Computed values

r2SCAN+D3(BJ) gives C₁₈H₁₆S₂ in P2₁/c, no. 14 (at a pressure of 4.5 GPa) a longest distance from H to its first shell of neighbours of 1.096 Å and a change in volume of -17.27 %.